First-principles data

| compound | symmetry | method | result |
|---|---|---|---|
| Cd₂SrBa₃Sb₄ | #8 | HSE06 | highest zone-centre vibration of the computed cell 142.0 cm⁻¹; energy of mixing from Ba2CdSb2 and Sr2CdSb2 in the Cmc21 structure -8.724 meV/atom |
| In2GaBP4 | Pmm2 | r2SCAN | highest zone-centre vibration of the computed cell 608.9 cm⁻¹ |
| CdHfO₃ (cadmium hafnate) | #161 | r2SCAN | highest zone-centre vibration of the computed cell 772.3 cm⁻¹ |
| WNbVC₃ | #107 | MACE-MPA-0 (machine-learned potential) | highest zone-centre vibration of the computed cell 718.2 cm⁻¹ |
| NaLaS₂ (sodium lanthanum sulfide) | #166 | PBEsol | highest zone-centre vibration of the computed cell 259.2 cm⁻¹ |
| GeC2Si5 | I-4 | PBEsol | highest zone-centre vibration of the computed cell 707.7 cm⁻¹; energy of mixing from Ge3Si5 and C3Si5 in the I-42m structure 37.20 meV/atom |
| Hg₄Cd₂Se₃S₃ | #1 | r2SCAN | highest zone-centre vibration of the computed cell 274.0 cm⁻¹; energy of mixing from CdHg2S3 and CdHg2Se3 in the Cmc21 structure -0.854 meV/atom |
| HfS₂ (hafnium disulfide) | #12 | PBEsol | highest zone-centre vibration of the computed cell 401.0 cm⁻¹ |